{"compound": "trigonal Ge₃As₄", "space_group": "P31c, no. 159", "system": "S-on-As substitution (site 2 of 4), on 1 of 16 sublattice sites", "method": "DFT (r2SCAN)", "substitution energy [eV]": 0.08}
{"compound": "CuAl2-type Ta₂Ni", "system": "Mn-on-Ni substitution, on 1 of 8 sublattice sites", "method": "MACE-MPA-0 (machine-learned potential)", "substitution energy [eV]": 0.46}
{"compound": "monoclinic YScSi₂O₇", "space_group": "C2, no. 5", "system": "Bi-on-Si substitution, on 1 of 6 sublattice sites", "method": "DFT (LDA)", "remark": "doubtful: it includes the strain energy of another functional's geometry", "substitution energy [eV]": 8.18}
{"compound": "Ga3AsSb2", "space_group": "Cm", "system": "Zn substituting for Ga (next to 2 As and 2 Sb), 1 in 15", "method": "PBEsol+D3", "remark": "doubtful: it includes the strain energy of another functional's geometry", "substitution energy [eV]": 0.36}